{"formula": "Al7Ni", "sg": "No. 12", "case": "-2.25% (001) biaxial strain", "xc": "r2SCAN", "strain energy Es [meV atom⁻¹]": 10.24, "average of the two in-plane principal stresses (tension taken as positive) [GPa]": -5.162}